DFT (r2SCAN) predicts that monoclinic MnCu₅ (No. 12) has an elastic constant (C11) of 243 GPa, an elastic constant (C12) of 102 GPa, an elastic constant (C13) of 86.5 GPa, an elastic constant (C22) of 246 GPa, an elastic constant (C23) of 81.5 GPa and an elastic constant (C33) of 271 GPa. DFT (r2SCAN) predicts that hexagonal PuIr₃B₂ (No. 191) has a states at the Fermi level per eV per atom of its element (Pu 6d) of 0.12, a states at the Fermi level per eV per atom of its element (Pu 5f) of 0.99, a states at the Fermi level per eV per atom of its element (Ir 5d) of 0.20 and a states at the Fermi level per eV per atom of its element (B 2p) of 0.058. DFT (r2SCAN) predicts that orthorhombic YSc₃Ga₂ (No. 26) has a resistivity times mean free path along worst axis of 48.9 ×10⁻¹⁶ Ω m² and a spin polarisation of current of 36 %. DFT (r2SCAN) gives B2 LuZn (No. 221) a colour CIELAB (L*) of 77, a colour CIELAB (a*) of -1, a colour CIELAB (b*) of 2 and a colour CIELAB (C*) of 2. DFT (r2SCAN) predicts that orthorhombic Mg₂Pd₅As (No. 55) has a field gradient Vzz (Mg) of 0.59 ×10²¹ V/m², a field gradient's asymmetry (Mg) of 0.83, a quadrupole coupling size (Mg) of 2.81 MHz, a highest NQR line (Mg) of 0.766 MHz, a field gradient Vzz (As) of 5.76 ×10²¹ V/m² and a field gradient's asymmetry (As) of 0.12. r2SCAN shifted to the HSE06 gap gives monoclinic CaB₂S₃O₁₃ (No. 11) an onset of direct absorption at 1 per μm of 9.05 eV, a computed onset above band gap of 0.47 eV, an onset of direct absorption at 10 per μm of 9.29 eV, a direct absorption at 589 nm of 0.00 per μm and an efficiency of an ideal solar cell 0.5 μm thick by direct absorption of 0.0 %. DFT (r2SCAN) gives orthorhombic Mn₃Sn₂ (No. 62) a bulk modulus of 70 GPa. DFT (r2SCAN) gives tetragonal LaIn₃ (No. 139) a states at the Fermi level per eV per atom of its element (La 5d) of 0.90, a states at the Fermi level per eV per atom of its element (La 4f) of 0.082, a states at the Fermi level per eV per atom of its element (In 5s) of 0.066 and a states at the Fermi level per eV per atom of its element (In 5p) of 0.37.